First-principles data

Crystal	Symmetry	System	Theory	Remark	Mean electron mass [m_e]	measured
GaCs4PCl12	#166	-	DFT-PBEsol	-	1.19	-
calcite-type aluminum orthoborate	#167	-	PBEsol+U	-	0.85	-
magnesium titanate	#12	ε_biax = +2% in the (001) plane	DFT-PBEsol	-	4.67	-
SrAl2SnO6	I-42m	-	AM05	-	0.32	-
CdZnSe2	P3m1	at 6 GPa	r2SCAN+SOC	-	0.12	-
AlGaInP3	#8	-	DFT-PBE	-	0.12	-
silicon carbide	#187	-	DFT (LDA)	-	0.34	SiC (phase not stated): electron mass 0.6 m_e (mean value)
Mo3WS8	#44	ε_biax = -2% in the (010) plane	GFN1-xTB (tight binding)	doubtful	1.08	-